First-principles data

According to r2SCAN+U+rVV10 shifted to the HSE06 gap, Co(H2PO2)Cl·H2O (space group Pbca) has a refractive index at 589 nm (along a) of 1.74, a refractive index at 589 nm (along b) of 1.68 and a refractive index at 589 nm (along c) of 1.70.
According to r2SCAN+rVV10, GaNiSr2 (space group R3m) has a nearest neighbours (Ni–Ga) of 2.44 Å, a nearest neighbours (Sr–Ni) of 3.20 Å and a nearest neighbours (Sr–Ga) of 3.21 Å.
According to r²SCAN, Ga4Pd2RhBa (space group R-3m) has a plasma frequency of 4.64 eV, a rms Fermi velocity of 6.02 ×10⁵ m/s, a resistivity times mean free path of 15.1 ×10⁻¹⁶ Ω m², a lowest plasma frequency of 2.40 eV, a highest plasma frequency of 5.42 eV and a resistivity times mean free path along best axis of 11.5 ×10⁻¹⁶ Ω m².
At the r²SCAN level, In5RhY (space group P4/mmm) shows an absorption of a small sphere in water (400 to 700 nm) of 14 μm²/μm³ and an absorption of a small sphere in water (700 to 1350 nm) of 4.9 μm²/μm³.
According to r²SCAN, In2Au2Ba7 (space group Cmmm) has a plasma frequency of 2.10 eV, a rms Fermi velocity of 2.70 ×10⁵ m/s, a resistivity times mean free path of 32.4 ×10⁻¹⁶ Ω m², a lowest plasma frequency of 1.95 eV, a highest plasma frequency of 2.28 eV and a resistivity times mean free path along best axis of 29.6 ×10⁻¹⁶ Ω m².
According to r²SCAN, PdAgTe2 (space group Pmma) (remark: metallic, and in good metals electrons carry most of the heat) has a bulk over shear modulus of 4.65, a longitudinal sound speed of 3.50 km/s, a transverse sound speed of 1.43 km/s, a mean sound speed of 1.62 km/s, a Debye temperature of 169 K and a minimum lattice thermal conductivity of 0.43 W/(m K).
At the r²SCAN level, PtZrGe (space group Pnma) shows an elastic constant (C11) of 270 GPa, an elastic constant (C12) of 132 GPa, an elastic constant (C13) of 119 GPa, an elastic constant (C22) of 275 GPa, an elastic constant (C23) of 134 GPa and an elastic constant (C33) of 333 GPa.
At the r2SCAN shifted to the HSE06 gap level, SnSc2Ag2S6 (space group C2/m) shows a refractive index at long wavelengths of 2.72, an electronic permittivity of 7.38, a refractive index at 589 nm of 3.06, a birefringence at long wavelengths of 0.093, a birefringence at 589 nm of 0.341 and an onset of direct absorption at 1 per μm of 1.79 eV.
According to r²SCAN, Al4CuIr3Y2 (space group P-4m2) has a states at the Fermi level of 0.57 per eV per atom.
According to HSE06, SrEuH2I2 (space group P4mm) has a theoretical band gap of 2.75 eV.
At the r2SCAN+rVV10 level, PbCl2-type BaI2 shows a shear modulus of 9.6 GPa, a Young's modulus of 25.4 GPa, a Poisson ratio of 0.33, a density of 5.19 g/cm³, a hydrostatic bulk modulus of 24.0 GPa and a universal anisotropy index of 0.77. Experiment gives it a density of 5.15 g/cm³ (orthorhombic, 298 K).
At the r²SCAN level, AgAlSe2O8 (space group C2/m) shows a bulk modulus of 52 GPa.
At the r²SCAN level, Ir3RhSr2Si4 (space group P-4m2) shows a reflectance (450 nm) of 48 %, a reflectance (550 nm) of 51 %, a reflectance (633 nm) of 58 % and a reflectance (650 nm) of 59 %.
At the r²SCAN level, SnMnCo2 (space group P4/mmm) shows a nearest neighbours (Co–Mn) of 2.59 Å and a nearest neighbours (Co–Sn) of 2.59 Å.
According to r²SCAN, Zr6RuAl2 (space group P-62m) has an interband ε2 (3 eV) of 15 and an interband ε2 (5 eV) of 9.8.
According to r2SCAN+U, V4CaSr3O12 (space group Cm) has a volume of 11.3 Å³/atom.
At the r2SCAN+rVV10 level, NpCa2Rb3S6 (space group C2/m) shows a nearest neighbours (Np–S) of 2.64 Å, a nearest neighbours (Ca–S) of 2.84 Å and a nearest neighbours (Rb–S) of 3.26 Å.
At the r²SCAN level, AgPtCa6 (space group Amm2) shows a bulk modulus of 27 GPa.
According to r²SCAN, Al2GaCa5 (space group I4/mcm) has a states at the Fermi level per eV per atom of its element (Ca 3d) of 0.39, a states at the Fermi level per eV per atom of its element (Ga 4s) of 0.010, a states at the Fermi level per eV per atom of its element (Ga 4p) of 0.65 and a states at the Fermi level per eV per atom of its element (Al 3p) of 0.96.
According to r²SCAN, Ir5VTi4 (space group Pmmm) has a nearest neighbours (V–V) of 2.54 Å, a nearest neighbours (Ti–Ir) of 2.62 Å and a nearest neighbours (V–Ir) of 2.65 Å.
At the r²SCAN level, MoIr2Ge3 (space group Pmc21) shows an electrons per atom (filled shells, Mo 4d) of 5.5, a band centre from the Fermi level (filled shells, Mo 4d) of -2.27 eV, an electrons per atom (filled shells, Ir 5d) of 8.1, a band centre from the Fermi level (filled shells, Ir 5d) of -2.93 eV, an electrons per atom (filled shells, Ge 4s) of 1.4 and a band centre from the Fermi level (filled shells, Ge 4s) of -9.13 eV.
At the r²SCAN level, PdNi3TiZrHfAs4 (space group Pm) shows a nearest neighbours (Ni–As) of 2.33 Å, a nearest neighbours (Pd–As) of 2.47 Å, a nearest neighbours (Zr–As) of 2.60 Å, a nearest neighbours (Ti–As) of 2.65 Å and a nearest neighbours (Hf–As) of 2.68 Å.
At the r²SCAN level, MoZr5N6 (space group C2/m) shows a mean Bader charge (Zr) of 2.05 e, a mean Bader charge (Mo) of 1.17 e and a mean Bader charge (N) of -1.90 e.
At the r²SCAN level, AlZnON (space group Pmc21) shows a mean Bader basin volume (Zn) of 10.6 Å³, a mean Bader basin volume (Al) of 3.8 Å³, a mean Bader basin volume (O) of 14.3 Å³ and a mean Bader basin volume (N) of 15.6 Å³.
At the r2SCAN+rVV10 level, PdTeSe3 (space group P-1) shows an electron density of states mass of 0.34 m_e, an effective density of conduction states at 300 K of 4.9e+18 per cm³, a distance to the next conduction band of 0.76 eV, a hole mass of 0.54 m_e, a hole density of states mass of 1.2 m_e and an effective density of valence states at 300 K of 3.3e+19 per cm³.
At the r²SCAN level, YAgMo2O8 (space group P-1) shows a volume of 13.1 Å³/atom.
At the r2SCAN shifted to the HSE06 gap level, InSrNaF6 (space group P-31c) shows a refractive index at 589 nm (across c) of 1.42 and a refractive index at 589 nm (along c) of 1.41.
At the r²SCAN level, Fe5NbZr2B2 (space group P4/mbm) shows a permittivity at 633 nm (ε1) of 18 and a permittivity at 633 nm (ε2) of 33.
At the r2SCAN+rVV10 level, CdCe2Rb2Se6 (space group C2/m) shows a field gradient Vzz (Rb) of -4.78 ×10²¹ V/m², a field gradient's asymmetry (Rb) of 0.16, a quadrupole coupling size (Rb) of 15.4 MHz, a highest NQR line (Rb) of 7.75 MHz, a field gradient Vzz (Ce) of 3.87 ×10²¹ V/m² and a field gradient's asymmetry (Ce) of 0.15.
According to r²SCAN, Sr2Au3InGa4 (space group P-4m2) has a bulk modulus of 72 GPa.
According to r²SCAN, Ba3ZnTiWO9 (space group P63mc) has a field gradient Vzz (Zn) of 0.90 ×10²¹ V/m², a field gradient's asymmetry (Zn) of 0.00, a quadrupole coupling size (Zn) of 2.65 MHz, a highest NQR line (Zn) of 0.796 MHz, a field gradient Vzz (Ti) of 2.20 ×10²¹ V/m² and a field gradient's asymmetry (Ti) of 0.00.
According to r²SCAN, HfCrCuS4 (space group Imma) has a hole mass (along a) of 0.72 m_e, a hole mass (along b) of 0.89 m_e and a hole mass (along c) of 0.91 m_e.